Computed values

amorphous oxide with a metal composition of In:Ga:Zn = 3:1:2, In atom (neighbours O at 2.09, 2.17, 2.25 and 2.31 Å; H at 2.09 Å; nearest metal In at 2.94 Å; 1.97 Å from the defect) with the most spin in its sphere at an O vacancy holding one H (charge 0; as H on metal; the missing O was bonded to 3 In and 1 Ga; nearest metals In at 2.0 Å, Ga at 2.1 Å, In at 2.2 Å, In at 2.3 Å and Zn at 3.2 Å); DFT (r2SCAN) (remark: a learned potential made the glass; it may ionize in a larger cell; this form is never the stable one in HSE06); integrated s spin density within the atom's PAW sphere 0.074 electrons; p-electron spin moment of the atom within its PAW sphere 0.051 electrons; l = 2 spin population in the atom's PAW augmentation sphere 0.010 electrons
amorphous oxide with a metal composition of In:Ga:Zn = 1:2:1, Zn atom (neighbours O at 1.94, 1.97, 2.15 and 2.43 Å; H at 1.66 Å; nearest metal Zn at 2.97 Å; 1.66 Å from the defect) at an O vacancy holding one H (charge -1; as H on metal; the missing O was bonded to 1 In, 1 Ga and 1 Zn; nearest metals In at 2.0 Å, Zn at 2.1 Å, Ga at 2.6 Å, Ga at 3.2 Å and Zn at 3.5 Å); LAK on r2SCAN geometries (remark: such values missed their lab check; a learned potential made the glass; metals trap two of the electrons, and in HSE06 such forms are almost never as stable as charge +1; includes a lasting rearrangement of the glass); nuclear quadrupole coupling constant C_Q of ⁶⁷Zn 17.7 MHz; asymmetry parameter of the nuclear quadrupole interaction 0.76
clean Si(001)-(2×1) surface, reaction GeH3CH3(g) → GeH2CH3* + H* (dissociative adsorption) at the two atoms of one dimer (bare Si and bare Si), surface supercell of 2.36 nm²; r2SCAN+rVV10 (remark: this method missed its lab check on barriers); activation barrier from the adsorbed state 0.31 eV; relative energy of the transition state (zero = separated reactants) -0.32 eV; reverse activation energy 2.17 eV
GaN, layered hexagonal, buckling suppressed by constraint, B dopant on 4.17% of cation sites, film constrained in plane to the (0001) net of the wurtzite phase, equibiaxial strain -3%, alloy modeled by one Ga46B2N48 SQS; DFT (r2SCAN) (remark: not checked against measurements); energy relative to the wurtzite film 615.1 meV per formula unit
wurtzite-structure Ga0.75Sc0.25N with 16.7% of its cation sites occupied by In, no applied stress, one SQS realization with cell contents Ga28Sc12In8N48; r2SCAN+rVV10; mean atomic charge of Ga from Bader analysis 1.64 e; mean atomic charge of In from Bader analysis 1.55 e; mean atomic charge of Sc from Bader analysis 1.90 e; mean atomic charge of N from Bader analysis -1.69 e
pair of neutral Mg and W atoms in vacuum, lowest state found, E(AB) − E(A) − E(B); scalar-relativistic MP2 (remark: not checked against measurements); interatomic potential energy U(r) at r = 0.6 Å 698.2 eV; interatomic potential energy U(r) at r = 0.7 Å 405.5 eV; interatomic potential energy U(r) at r = 0.8 Å 252.5 eV
tetragonal V3B2 (P4/mbm, tetragonal); RPBE (remark: not checked against measurements); a-axis ρ₀λ figure of merit in the constant-mean-free-path approximation 16.7 ×10⁻¹⁶ Ω m²; c-axis ρ₀λ figure of merit in the constant-mean-free-path approximation 10.1 ×10⁻¹⁶ Ω m²; (ρ₀λ)_avg, average over transport directions, constant mean free path 13.7 ×10⁻¹⁶ Ω m²
β-silicon nitride, carbon replacing silicon, charge state 0, 1×10²⁰ defects per cm³; HSE06 (partly with r2SCAN force constants) + T-matrix and Boltzmann transport (remark: the same calculation in r2SCAN missed its lab check; this method makes the pure crystal's conductivity far too high); average mass-only phonon-defect scattering rate at 2 THz 0.040 ns⁻¹; average mass-only phonon-defect scattering rate at 3 THz 0.26 ns⁻¹; average mass-only phonon-defect scattering rate at 4 THz 0.63 ns⁻¹; average mass-only phonon-defect scattering rate at 6 THz 3.4 ns⁻¹; average mass-only phonon-defect scattering rate at 8 THz 11 ns⁻¹; average mass-only phonon-defect scattering rate at 12 THz 20 ns⁻¹